Calculated properties

With PET-OMat-S (machine-learned potential), we obtain for SrFeCoSi2 [I-4m2] a shear modulus (Hill average) of 61.71 GPa, a Young's modulus (Hill average) of 144.3 GPa, an elastic constant C11 of 199.7 GPa, an elastic constant C12 of 45.51 GPa, an elastic constant C13 of 38.99 GPa and an elastic constant C33 of 77.19 GPa.

Calculations on Ta2RhCu [P4/mmm] with PET-OMat-S (machine-learned potential) yield a shear modulus (Hill average) of 56.02 GPa, a Young's modulus (Hill average) of 153.0 GPa, an elastic constant C11 of 298.4 GPa, an elastic constant C12 of 123.8 GPa, an elastic constant C13 of 165.0 GPa and an elastic constant C33 of 215.8 GPa.

Calculations on Ba$_{2}$SrSb$_{2}$ [P-3m1] with DFT-PBEsol yield a shear modulus (Hill average) of 12.47 GPa, a Young's modulus (Hill average) of 32.73 GPa, an elastic constant C11 of 47.75 GPa, an elastic constant C12 of 26.34 GPa and an elastic constant C13 of 17.41 GPa.

With DFT-PBEsol, we obtain for LiAlSiO4 [I-4] a shear modulus (Hill average) of 39.50 GPa, a Young's modulus (Hill average) of 98.51 GPa, an elastic constant C11 of 102.0 GPa, an elastic constant C12 of 28.33 GPa and an elastic constant C13 of 56.30 GPa.

With DFT-PBEsol, we obtain for La6TeS12 [R-3] a shear modulus (Hill average) of 14.30 GPa, a Young's modulus (Hill average) of 39.73 GPa, an elastic constant C11 of 86.59 GPa, an elastic constant C12 of 53.86 GPa, an elastic constant C13 of 44.06 GPa and an elastic constant C33 of 83.70 GPa.

With EAM (force field), we obtain for TaPtCu [P-6m2] a shear modulus (Hill average) of 36.61 GPa, a Young's modulus (Hill average) of 101.9 GPa, an elastic constant C11 of 205.5 GPa, an elastic constant C12 of 136.3 GPa, an elastic constant C13 of 105.0 GPa and an elastic constant C33 of 329.2 GPa.

With PET-OMAD-S (machine-learned potential), we obtain for Y2SiS [P4/mmm] a shear modulus (Hill average) of 47.22 GPa, a Young's modulus (Hill average) of 118.0 GPa, an elastic constant C11 of 129.3 GPa, an elastic constant C12 of 81.60 GPa, an elastic constant C13 of 20.59 GPa and an elastic constant C33 of 202.3 GPa.

Calculations on YLu$_{3}$Ni$_{4}$Sb$_{4}$ [P-43m] with DFT-PBEsol yield a shear modulus (Hill average) of 66.68 GPa, a Young's modulus (Hill average) of 165.4 GPa, a highest zone-centre vibration of the computed cell of 219.2 cm⁻¹, an energy of mixing from YNiSb and LuNiSb in the F-43m structure of 1.956 meV/atom, a Poisson's ratio (Hill average) of 0.240 and a longitudinal speed of sound in a polycrystal of 4.579 km/s.

Calculations on ZrSe [P4/nmm] with PET-OMAD-S (machine-learned potential) yield a shear modulus (Hill average) of 41.66 GPa, a Young's modulus (Hill average) of 105.9 GPa, an elastic constant C11 of 163.1 GPa, an elastic constant C12 of 112.0 GPa, an elastic constant C13 of 53.51 GPa and an elastic constant C33 of 63.59 GPa.

Calculations on TaAgCu$_{4}$ [F-43m] with SevenNet-l3i5 (machine-learned potential) yield a shear modulus (Hill average) of 41.25 GPa, a Young's modulus (Hill average) of 114.0 GPa, an elastic constant C11 of 198.9 GPa, an elastic constant C12 of 142.9 GPa, an elastic constant C44 of 53.48 GPa and a Poisson's ratio (Hill average) of 0.382.

Calculations on CdHgZnTe$_{3}$ [P3m1] with DFT-PBEsol yield a shear modulus (Hill average) of 15.77 GPa, a Young's modulus (Hill average) of 42.27 GPa, an elastic constant C11 of 67.55 GPa, an elastic constant C12 of 32.79 GPa, an elastic constant C13 of 30.08 GPa and an elastic constant C33 of 76.55 GPa.

Calculations on YAuSe$_{2}$ [C2/m] with PET-OMAD-S (machine-learned potential) yield a shear modulus (Hill average) of 7.72 GPa, a Young's modulus (Hill average) of 21.98 GPa, a Poisson's ratio (Hill average) of 0.423, a longitudinal speed of sound in a polycrystal of 3.038 km/s, a transverse speed of sound in a polycrystal of 1.108 km/s and an elastic Debye temperature of 121.5 K.

Calculations on ordered Mg$_{0.5}$Cd$_{0.5}$SiSb$_{0.5}$As$_{1.5}$ [P1] with Hartree-Fock yield a shear modulus (Hill average) of 40.52 GPa, a Young's modulus (Hill average) of 100.6 GPa, a highest zone-centre vibration of the computed cell of 415.5 cm⁻¹, an energy of mixing from MgCdSi2As4 and MgCdSi2Sb4 in the I-4 structure of 21.12 meV/atom, a Poisson's ratio (Hill average) of 0.241 and a longitudinal speed of sound in a polycrystal of 5.287 km/s.

With MACE-MPA-0 (machine-learned potential), we obtain for Cd$_{2}$Mg$_{3}$ZnSe$_{6}$ [P1] a shear modulus (Hill average) of 17.28 GPa, a Young's modulus (Hill average) of 45.97 GPa, a Poisson's ratio (Hill average) of 0.331, a longitudinal speed of sound in a polycrystal of 4.025 km/s, a transverse speed of sound in a polycrystal of 2.025 km/s and an elastic Debye temperature of 224.0 K.

Calculations on MoTaC$_{2}$ [P6$_{3}$/mmc] with PET-OMat-S (machine-learned potential) yield a shear modulus (Hill average) of 185.7 GPa, a Young's modulus (Hill average) of 467.2 GPa, an elastic constant C11 of 535.7 GPa, an elastic constant C12 of 161.6 GPa, an elastic constant C13 of 211.7 GPa and an elastic constant C33 of 684.1 GPa.

Calculations on CdZn$_{5}$STe$_{4}$Se [Cm] with Stillinger-Weber (force field) yield a shear modulus (Hill average) of 27.28 GPa, a Young's modulus (Hill average) of 72.17 GPa, a highest zone-centre vibration of the computed cell of 409.5 cm⁻¹, an energy of mixing from CdZn5SSe5 and CdZn5STe5 in the Cm structure of 11.85 meV/atom, a Poisson's ratio (Hill average) of 0.323 and a longitudinal speed of sound in a polycrystal of 4.361 km/s.

Calculations on Sn$_{2}$GePb$_{5}$ [Pm] with PET-MAD-S 1.6 (machine-learned potential) yield a shear modulus (Hill average) of 14.72 GPa, a Young's modulus (Hill average) of 39.09 GPa, a Poisson's ratio (Hill average) of 0.328, a longitudinal speed of sound in a polycrystal of 2.777 km/s, a transverse speed of sound in a polycrystal of 1.406 km/s and an elastic Debye temperature of 140.2 K.

Calculations on α-magnesium sulfate (external pressure of 2.5 GPa) with PET-OMAD-S (machine-learned potential) yield a shear modulus (Hill average) of 57.22 GPa, a Young's modulus (Hill average) of 139.3 GPa, a Poisson's ratio (Hill average) of 0.217, a longitudinal speed of sound in a polycrystal of 7.144 km/s, a transverse speed of sound in a polycrystal of 4.293 km/s and an elastic Debye temperature of 641.0 K.

Calculations on MgBeAsH [P3m1] with MACE-MPA-0 (machine-learned potential) yield a shear modulus (Hill average) of 27.56 GPa, a Young's modulus (Hill average) of 72.39 GPa, an elastic constant C11 of 138.8 GPa, an elastic constant C12 of 74.91 GPa, an elastic constant C13 of 28.66 GPa and an elastic constant C33 of 81.01 GPa.

Calculations on Ba2GaVO6 [Fm-3m] with DFT-PBEsol yield a shear modulus (Hill average) of 95.57 GPa, a Young's modulus (Hill average) of 241.2 GPa, an elastic constant C11 of 256.3 GPa, an elastic constant C12 of 125.1 GPa and an elastic constant C44 of 123.0 GPa.

Calculations on Ce$_{3}$FeN [Pm-3m] with MACE-MPA-0 (machine-learned potential) (remark: not the ground state) yield a shear modulus (Hill average) of 19.77 GPa, a Young's modulus (Hill average) of 53.97 GPa, an elastic constant C11 of 112.8 GPa, an elastic constant C12 of 43.62 GPa, an elastic constant C44 of 13.34 GPa and a Poisson's ratio (Hill average) of 0.365.

Calculations on ordered CdGe$_{0.5}$Si$_{0.5}$As$_{2}$ [I-4] with PET-MAD-S 1.6 (machine-learned potential) yield a shear modulus (Hill average) of 31.36 GPa, a Young's modulus (Hill average) of 80.55 GPa, an elastic constant C11 of 94.65 GPa, an elastic constant C12 of 48.71 GPa, an elastic constant C13 of 48.78 GPa and an elastic constant C33 of 80.21 GPa.

With PET-OMat-S (machine-learned potential), we obtain for Ba$_{2}$TiS$_{2}$Te$_{2}$ [I4/mmm] a shear modulus (Hill average) of 18.44 GPa, a Young's modulus (Hill average) of 48.14 GPa, an elastic constant C11 of 82.38 GPa, an elastic constant C12 of 43.06 GPa, an elastic constant C13 of 17.11 GPa and an elastic constant C33 of 62.55 GPa.

With PET-OMat-S (machine-learned potential), we obtain for CuAgIn2Se2Te2 [P1] a shear modulus (Hill average) of 16.12 GPa, a Young's modulus (Hill average) of 43.08 GPa, a Poisson's ratio (Hill average) of 0.336, a longitudinal speed of sound in a polycrystal of 3.404 km/s, a transverse speed of sound in a polycrystal of 1.690 km/s and an elastic Debye temperature of 181.8 K.

Calculations on CaPdO3 [Cmcm] with DFT-r2SCAN yield a shear modulus (Hill average) of 82.51 GPa, a Young's modulus (Hill average) of 211.6 GPa, a Poisson's ratio (Hill average) of 0.282, a longitudinal speed of sound in a polycrystal of 6.889 km/s and a transverse speed of sound in a polycrystal of 3.795 km/s.

With PET-OMat-S (machine-learned potential), we obtain for InAl$_{2}$ [I4/mmm] a shear modulus (Hill average) of 10.39 GPa, a Young's modulus (Hill average) of 29.18 GPa, an elastic constant C11 of 77.77 GPa, an elastic constant C12 of 47.70 GPa, an elastic constant C13 of 34.45 GPa and an elastic constant C33 of 73.05 GPa.

With DFT-r2SCAN, we obtain for potassium tetrachloropalladate(II) [P4/mmm] a shear modulus (Hill average) of 9.18 GPa, a Young's modulus (Hill average) of 23.00 GPa, an elastic constant C11 of 33.60 GPa, an elastic constant C12 of 5.88 GPa and an elastic constant C13 of 8.54 GPa.

With MACE-MPA-0 (machine-learned potential), we obtain for Ag2Li2SrP2 [R-3m] a shear modulus (Hill average) of 30.95 GPa, a Young's modulus (Hill average) of 78.35 GPa, an elastic constant C11 of 107.8 GPa, an elastic constant C12 of 34.23 GPa, an elastic constant C13 of 28.57 GPa and an elastic constant C33 of 104.0 GPa.

With PET-OMat-S (machine-learned potential), we obtain for Hf$_{2}$Zr$_{2}$CN$_{3}$ [Pmm2] a shear modulus (Hill average) of 146.8 GPa, a Young's modulus (Hill average) of 365.4 GPa, a Poisson's ratio (Hill average) of 0.245, a longitudinal speed of sound in a polycrystal of 6.540 km/s, a transverse speed of sound in a polycrystal of 3.801 km/s and an elastic Debye temperature of 546.5 K.

With PET-OMat-S (machine-learned potential), we obtain for ScPdAg [I4mm] a shear modulus (Hill average) of 31.30 GPa, a Young's modulus (Hill average) of 84.90 GPa, an elastic constant C11 of 117.4 GPa, an elastic constant C12 of 100.0 GPa, an elastic constant C13 of 76.86 GPa and an elastic constant C33 of 142.8 GPa.

With SevenNet-0 (machine-learned potential), we obtain for Ga2ZnGeO6 [R3] a shear modulus (Hill average) of 63.44 GPa, a Young's modulus (Hill average) of 170.7 GPa, an elastic constant C11 of 318.4 GPa, an elastic constant C12 of 164.8 GPa, an elastic constant C13 of 105.8 GPa and an elastic constant C33 of 284.1 GPa.

Calculations on Ti$_{3}$Pt$_{3}$PbSi$_{2}$ [Imm2] with PET-OMat-S (machine-learned potential) yield a shear modulus (Hill average) of 63.11 GPa, a Young's modulus (Hill average) of 165.7 GPa, a Poisson's ratio (Hill average) of 0.313, a longitudinal speed of sound in a polycrystal of 4.824 km/s, a transverse speed of sound in a polycrystal of 2.517 km/s and an elastic Debye temperature of 317.7 K.